First-principles data

Formula	Space group	Case	Theory	Remark	Result
CoI₃	R3̄, rhombohedral	two-dimensional (2D) nanosheet, 1 ML	LDA	doubtful: it includes the strain energy of another functional's geometry	heat of formation -0.49 eV per atom
Nb4BSi	P4/mcc	(101) surface, 5.7 Å film	HSE06	-	near-Fermi-level density of states (DOS, window half-width ≈ 0.2 eV) 0.551 states/eV per atom
Rh2Ni3	Immm	(001) surface, 19.2 Å film	PBEsol	-	work function 4.89 eV
Nb₂Co₂In	P4/mbm, tetragonal	(101) surface plane, 4.2-Å-thick slab	r2SCAN	-	mean nearest-neighbor separation 2.342 Å; vertical distance between the film's topmost and bottommost nuclei 3.377 Å; minimum nearest-neighbour distance 2.199 Å